compound	case	method	remark	result
Si(100) 2×1 with both atoms of every dimer bearing one H	etch step (*Ge)2(*GeH)SiH + H2O2(g) → (*Ge)(*GeH)SiH(OH) + *Ge(OH) (H2O2 breaking the Si-Ge back bond; Ge in place of three of the site's Si neighbours), 1.18 nm² cell	RPBE//r2SCAN+rVV10	not checked against measurements	adsorption energy before reaction (negative if bound) 0.13 eV; energy of reaction, separated reactants to product -2.80 eV
amorphous SiO2 with 4.1 OH per nm²	etch step (*O)SiF3 + HF(g) → *OH + SiF4(g) (HF breaking the last Si-O back bond; once the site has reacted with 2 HF), at a site where one Si atom starts bonded to F at 1.57, F at 1.57, F at 1.57, O at 1.59 Å, 1.45 nm² cell	HSE06-D3(BJ)//r2SCAN+rVV10	not checked against measurements; one patch of a glass that a learned potential made; one site of one small amorphous model; the surface is metastable, as it has a lower form	adsorption energy before reaction (negative if bound) -0.73 eV; reaction energy ΔE = E(separated products) − E(separated reactants) 0.12 eV; most favorable ΔE$_r$ among the sites examined, with reactants and products both at infinite separation -0.02 eV; reaction energy before product desorption, relative to the separated reactants -0.21 eV